Simulation summary

According to DFT (r2SCAN), LuYS2Te in C2, No. 5 has a Voigt–Reuss–Hill shear modulus of 25.48 GPa, a Young's modulus (Voigt–Reuss–Hill average) of 65.63 GPa, an energy relative to the composition-weighted average of Lu2S2Te and Y2S2Te in their Immm forms of 2.209 meV per atom, a ν_VRH of 0.288, a longitudinal sound velocity vl (polycrystalline) of 4.068 km/s and a polycrystalline transverse sound velocity of 2.220 km/s.
According to hybrid DFT (HSE06), the (11-20) surface of NiF3 in R-3 (12.0 Å film) has a net magnetization of 0.25 Bohr magnetons per atom.
At the DFT (r2SCAN) level, YNa3Cl6 in R-3, No. 148 shows a Voigt–Reuss–Hill shear modulus of 10.63 GPa, a Young's modulus (Voigt–Reuss–Hill average) of 27.72 GPa, a single-crystal elastic constant C11 of 32.91 GPa, a single-crystal elastic constant C12 of 14.62 GPa, a single-crystal elastic constant C13 of 19.45 GPa and a single-crystal elastic constant C33 of 42.03 GPa.
At the DFT (PBEsol) level, the Ni2Ce2Mg (100) surface in P4/mbm, No. 127 (3.7 Å film) shows a workfunction of 2.51 eV.
According to evGW0@r2SCAN, a neutral As vacancy in monazite-type LaAsO4 in P21/c (24-atom cell) has a calculated max. energy gap near EF of 4.934 eV and a calculated HOMO-LUMO gap of 4.934 eV.
At the hybrid DFT (HSE06) level, substitutional Bi on the Sn site (Bi(Sn)) in SnHgAg2S2Se2 in Fmm2, No. 42 (1 in 4) shows a calculated max. energy gap near EF of 0.400 eV and a calculated HOMO-LUMO gap of 0.000 eV.
According to PET-MAD-S 1.6 (machine-learned potential), Y2Pd6B in R-3m (remark: doubtful) has a B0 of 125 GPa.
At the vdW-DF-C09 level, PdIr2Y4 in R-3m, No. 166 shows an average DOS within approximately ±0.4 eV of the Fermi level of 0.531 states/eV per atom.
At the r2SCAN+D3(BJ)-ATM level, the VLaO4 (001) surface in I4_1/a, No. 88 (5.9 Å film) shows a surface energy σ of 0.82 J/m^2.
According to DFT (r2SCAN), a neutral Mn-on-Pd antisite (site 3 of 5) in MnPd14Ga in P4/mmm (32-atom cell, from the pure elements) has a formation energy E_f of -1.30 eV.
At the DFT (PBEsol) level, substitutional Ti on the Sc site (Ti(Sc)) (site 1 of 3) in ZrSc3Ge2C2 in P3m1, No. 156 (1 in 12) shows a ΔE_sub of -0.41 eV.
According to DFT (r2SCAN), Au3Rb2CsAs2 in R-3m, No. 166 has an a of 6.436 Å and a unit-cell parameter c of 20.82 Å.
At the SevenNet-0 (machine-learned potential) level, substitutional Sb on the Te site (Sb(Te)) (6-fold site) in MnCaBaTe3 in Cmcm, No. 63 (1 in 18) (remark: not the ground state) shows a ΔE_sub of 1.29 eV.
According to hybrid DFT (HSE06), Li3AgCd2Ge2Se6Te2 in P1 has a density of 4.798 g/cm^3, a mean nearest-neighbour distance of 2.483 Å, an a of 7.304 Å, a lattice parameter b of 7.417 Å, a unit-cell parameter c of 8.330 Å and a Li–neighbour distance averaged over the 4 closest atoms of 2.586 Å.
According to DFT (PBEsol), substitutional P on the O site (P(O)) in NiBa3N2O in P4/mmm, No. 123 (1 in 4) has a ΔE_sub of 4.30 eV.
According to MACE-MPA-0 (machine-learned potential), substitutional Se on the Ta site (Se(Ta)) in wolframite-type TaScO4 (1 in 4) has a ΔE_sub of 9.02 eV.
At the DFT (PBEsol) level, RbNbCl6 in R-3 shows a static dielectric constant of 10.2.
At the DFT (PBEsol) level, the AgNiPt2 (110) surface in P4/mmm, No. 123 (5.8 Å film) shows an average DOS within approximately ±0.2 eV of the Fermi level of 1.504 states/eV per atom, a spin polarization around the Fermi energy of -50.32 % and a largest single-site spin moment (m_max) of 0.801 μB.
At the PET-OMat-S (machine-learned potential) level, a neutral Si-on-V antisite in VNi2Si3 in P-4m2 (24-atom cell, from the pure elements) shows a formation energy E_f of 0.25 eV.
At the r2SCAN+rVV10 level, a neutral H interstitial in WCo3Ni4 in I4/mmm (32-atom cell, from the pure elements) (remark: doubtful: it includes the strain energy of another functional's geometry) shows a formation energy E_f of 0.19 eV.
According to hybrid DFT (HSE06), NiPt3W in C2/c, No. 15 has an average DOS within approximately ±0.2 eV of the Fermi level of 0.517 states/eV per atom.
At the hybrid DFT (HSE06) level, neutral antisite Se on the I sublattice (Se(I)) in Mo3Se3I in R-3, No. 148 (28-atom cell, from the pure elements) (remark: doubtful: it includes the strain energy of another functional's geometry) shows a formation energy E_f of 0.23 eV.
According to DFT (r2SCAN), the CdBa2P2 (100) surface in Cmc2_1, No. 36 (4.4 Å film) has a mean nearest-neighbour distance of 2.748 Å, a slab thickness d between the centres of the outermost atoms of 6.406 Å and a minimum nearest-neighbour distance of 2.536 Å.
At the DFT (r2SCAN) level, substitutional Os on the Fe site (Os(Fe)) in FeSc3C3 in Cmcm, No. 63 (1 in 4) shows an a of 8.136 Å, a lattice parameter b of 9.678 Å, a unit-cell parameter c of 4.697 Å, a mean dopant–neighbour distance over the 3 closest atoms of 1.894 Å and a relative variation of the volume per atom of 1.553 %.
According to DFT (r2SCAN), Ga4PdPt3Y2 in P-4m2, No. 115 has an average DOS within approximately ±0.4 eV of the Fermi level of 0.522 states/eV per atom.
At the DFT (PBEsol) level, VCu3S2Te2 in Cmm2, No. 35 shows a conduction-band effective mass of 1.29 m_e.
According to DFT (r2SCAN), In3Al2N3As2 in Cm has an a of 12.29 Å, a lattice parameter b of 3.653 Å and a unit-cell parameter c of 9.218 Å.
At the DFT (LDA) level, the (11-20) surface of RbBrF6 in R-3m (7.8 Å film) (remark: doubtful: it includes the strain energy of another functional's geometry) shows a surface energy σ of 0.12 J/m^2.
At the DFT (r2SCAN) level, substitutional Cd on the Ag site (Cd(Ag)) (8-fold site) in CuAg3La4 in P4/mmm, No. 123 (1 in 12) shows an a of 3.778 Å, a unit-cell parameter c of 15.12 Å, a mean dopant–neighbour distance over the 8 closest atoms of 3.356 Å and a relative variation of the volume per atom of 0.522 %.
At the MS1 level, substitutional Ge on the Sb site (Ge(Sb)) (next to 4 Ga) in ordered Ga0.5Al0.5As0.5Sb0.5 in P3m1, No. 156 (1 in 9) (remark: doubtful: it includes the strain energy of another functional's geometry) shows a ΔE_sub of 0.43 eV.
According to OFR2, Al2Ru4Sc3Lu3 in I4/mmm, No. 139 has an average DOS within approximately ±0.4 eV of the Fermi level of 0.515 states/eV per atom.
At the HSE06+D3(BJ) level, ScBiSb2S6 in Cm (remark: doubtful: it includes the strain energy of another functional's geometry) shows a formation energy from the elements of -0.76 eV atom⁻¹.